Calculated properties

## rutile tin dioxide, Ga$_{Sn}$ center, charge +1, spin 1, about C2v symmetry, nucleus: Sn with 6 O at 2.05 to 2.09 Å, 4.86 Å from the atom with the most spin, mean of 4 alike
HSE06 results
remark: the isotropic part lacks core polarization
Fermi contact term of the ¹¹⁹Sn hyperfine interaction: 6.52 MHz
axial hyperfine parameter b(¹¹⁹Sn) in A∥ = a + 2b: -0.34 MHz